DFT results

At the r²SCAN level, a Re_Ta center in A15 Ta₃Au (Pm-3n) (1 out of 24) shows a substitution energy of 0.08 eV.
At the PBEsol level, a Zn_Al center (3-fold site) in π-phase Mg₃FeAl₉Si₅ (1 out of 18) (remark: doubtful) shows a substitution energy of 0.30 eV.
According to PET-OMat-S (machine-learned potential), a Si_Al center in tetragonal Fe₇Al (I4/mmm) (1 out of 4) has a substitution energy of -0.42 eV.
At the PBEsol level, an Ag_Ru center in tetragonal SrRuIrSi₂ (I-4m2) (1 out of 5) shows a substitution energy of 1.39 eV.
According to LDA, a Fe_Sn center in monoclinic Sn₂Si₃C₂Ge₃ (C2) (1 out of 6) (remark: doubtful: it includes the strain energy of another functional's geometry) has a substitution energy of 0.83 eV.
According to rev-vdW-DF2, a Cs_Rb center in rhombohedral rubidium bisulfide (R3m) (1 out of 12) has a substitution energy of 0.00 eV.
According to PET-OMat-S (machine-learned potential), a K_Na center in rhombohedral NaAgF₆ (R-3) (1 out of 4) has a substitution energy of -0.31 eV.
According to PBEsol, a Pt_Ru center in filled skutterudite LaRu₄As₁₂ (Im-3) (1 out of 8) has a substitution energy of -0.96 eV.